formula, system, functional, remark, "E_slab+ads − E_slab − E_ads,free [eV]"
Hf(NEtMe)4 adsorbed on α-cristobalite SiO2(101) with 4.9 single silanols per nm², "coverage 0.61 per nm², intact", r²SCAN+rVV10, "this method missed its lab check; at best metastable, as a reacted form is lower in r2SCAN+rVV10", -1.11
HBr adsorbate on a hydroxylated α-Al2O3(0001) surface with a bridging OH coverage of 15.3 per nm², "molecular adsorption, coverage 0.73 nm⁻²", RPA@PBEsol//r²SCAN+rVV10, "not checked against measurements; at best metastable, as a reacted form is lower in r2SCAN+rVV10", -0.17
"SiH3(NiPr2) adsorbed on the clean, buckled-dimer Si(100)-p(2×2) surface", "molecular adsorption, coverage 0.85 nm⁻²", rev-vdW-DF2//r²SCAN+rVV10, "the same calculation in r2SCAN+rVV10 missed its lab check; at best metastable, as a reacted form is lower in r2SCAN+rVV10", -1.06